With r2SCAN, we obtain for the (111) surface of ZnMn2Se4 in Fd-3m (ending in half a plane of Mn over Zn) a tensile surface stress averaged over directions of -0.3 N/m.
Calculations on the (11-20) surface of hexagonal Sc-In compound Sc2In in P63/mmc, No. 194 (Sc2In-terminated, with Sc2In beneath) with r2SCAN yield a tensile surface stress averaged over directions of 1.5 N/m.
Calculations on the (010) surface of pucherite (bismuth vanadium tetraoxide) (terminated by 2 O, with Bi beneath) with r2SCAN yield a tensile surface stress averaged over directions of 0.6 N/m.
Calculations on the (111) surface of monoclinic strontium calcium lanthanum telluride SrCa2LaTe4 in P2/m, No. 10 (SrCa2LaTe4-terminated, with SrCa2LaTe4 beneath) with r2SCAN+rVV10 yield a tensile surface stress averaged over directions of 0.8 N/m.
Calculations on the (10-10) surface of hexagonal Ge3NZr5 in P63/mcm, No. 193 (Ge-terminated, with Zr beneath) with r2SCAN yield a tensile surface stress averaged over directions of 3.1 N/m.
Calculations on the (001) surface of orthorhombic caesium lead bromide (Br-terminated, with Cs beneath) with r2SCAN+rVV10 yield a tensile surface stress averaged over directions of 0.0 N/m.
Calculations on the (0001) surface of hexagonal zirconium nickel antimonide Zr5NiSb3 in P63/mcm, No. 193 (terminated by a half layer of Zr2Ni, with Zr3Sb3 beneath) with r2SCAN yield a tensile surface stress averaged over directions of 1.7 N/m.
With r2SCAN, we obtain for the (101) surface of tetragonal Ca-Hf-Rh compound CaHf2Rh3 in P4/mmm, No. 123 (terminated by a half layer of CaRh, with Rh beneath) a tensile surface stress averaged over directions of 1.0 N/m.
Calculations on the (001) surface of orthorhombic barium aluminum arsenide Ba3Al2As4 in Pnma, No. 62 (As-terminated, with 2 Al beneath) with r2SCAN+rVV10 yield a tensile surface stress averaged over directions of -0.3 N/m.
With r2SCAN, we obtain for the (100) surface of orthorhombic B2La3N4 in Immm, No. 71 (B2La3N4-terminated, with B2La3N4 beneath) a tensile surface stress averaged over directions of 0.3 N/m.
Calculations on the (131) surface of Pb6S5 in C2/m (ending in Pb6S5 over Pb6S5) with r2SCAN+rVV10 yield a tensile surface stress averaged over directions of -0.2 N/m.
With r2SCAN+rVV10, we obtain for the (101) surface of stannite Cu2SiTe4Zn in I-42m, No. 121 (terminated by a half layer of Zn, with Te beneath) a tensile surface stress averaged over directions of -0.2 N/m.
Calculations on the (210) surface of rock-salt strontium monoselenide in Fm-3m, No. 225 (SrSe-terminated, with SrSe beneath) with r2SCAN+rVV10 yield a tensile surface stress averaged over directions of 0.4 N/m.
With r2SCAN, we obtain for the (111) surface of orthorhombic Sc-Ni-Pt-Cu compound ScNiPtCu in Pmmm, No. 47 (ScNiPtCu-terminated, with ScNiPtCu beneath) a tensile surface stress averaged over directions of 2.7 N/m.
With r2SCAN, we obtain for the (010) surface of orthorhombic gallium germanide Ga8Ge in Fmmm, No. 69 (terminated by 3 Ga, with Ga2Ge beneath) a tensile surface stress averaged over directions of 0.7 N/m.
Calculations on the (103) surface of tetragonal Fe-Co-Al compound FeCo2Al3 in P4/mmm, No. 123 (FeCo2Al3-terminated, with FeCo2Al3 beneath) with r2SCAN yield a tensile surface stress averaged over directions of 1.7 N/m.